First-principles data

[HISS] Cl_O in amorphous In-Ga-Zn-O (In:Ga:Zn = 1:4:1), site: O, original first shell: 3 Ga at 1.85/1.90/2.13 Å + 1 Zn at 2.20 Å (remark: a learned potential made the glass; not checked against measurements; one site in one model): ΔE_rxn of O vacancy filling (½Cl2 reference, charge 0 → +1, EF = EC, negative when favored) = -0.84 eV, ΔE_rxn of O vacancy filling (½Cl2 reference, charge +2 → +1, EF = EC, negative when favored) = -1.73 eV
[r2SCAN] F on O's site in amorphous Ga-Zn oxide (Ga:Zn = 1:5), at an O site originally bonded to Ga at 1.87 Å, Zn at 2.02 Å, Zn at 2.03 Å, Zn at 2.12 Å (remark: a learned potential made the glass; not checked against measurements; one site in one model; includes a lasting rearrangement of the glass): ΔE_rxn of O vacancy filling (½F2 reference, charge 0 → +1, EF = EC, negative when favored) = -5.29 eV, ΔE_rxn of O vacancy filling (½F2 reference, charge +2 → +1, EF = EC, negative when favored) = -4.92 eV
[r2SCAN] fluorine substituting for oxygen in amorphous gallium zinc oxide with Ga:Zn = 5:1, per-site values, averaged (remark: a learned potential made the glass; not checked against measurements; the sites that gave a value needn't be typical): ΔE_rxn of O vacancy filling (½F2 reference, charge 0 → +1, EF = EC, negative when favored) = -4.10 eV, ΔE_rxn of O vacancy filling (½F2 reference, charge +2 → +1, EF = EC, negative when favored) = -5.09 eV
[HSE06 (relaxed in HSE06)] fluorine substituting for oxygen in amorphous gallium zinc oxide with Ga:Zn = 1:1, per-site values, averaged (remark: a learned potential made the glass; not checked against measurements): ΔE_rxn of O vacancy filling (½F2 reference, charge 0 → +1, EF = EC, negative when favored) = -3.80 eV, ΔE_rxn of O vacancy filling (½F2 reference, charge +2 → +1, EF = EC, negative when favored) = -5.11 eV
[DD-PBE0] chlorine substituting for oxygen in amorphous indium gallium oxide with In:Ga = 1:2, in place of an O atom that was bonded to four Ga atoms at 1.88, 1.94, 2.03 and 2.07 Å (remark: a learned potential made the glass; not checked against measurements; one site in one model; includes a lasting rearrangement of the glass): ΔE_rxn of O vacancy filling (½Cl2 reference, charge 0 → +1, EF = EC, negative when favored) = -0.25 eV, ΔE_rxn of O vacancy filling (½Cl2 reference, charge +2 → +1, EF = EC, negative when favored) = -1.38 eV